First-principles data

Compound; Symmetry; Functional; Mean distance from Zr to its 11 nearest neighbours [Å]
HfZr₅GaSb₂; Amm2; r2SCAN; 3.164